gamma-N4Si3, pressurized to 4 GPa / PET-MAD-S 1.6 (machine-learned potential) / H − H(I-43d): 35.31 meV atom⁻¹